Simulation summary

K3La(O2)3 (P213), (110) slab / r2SCAN (remark: may be polar) / specific surface energy: 0.52 J m⁻²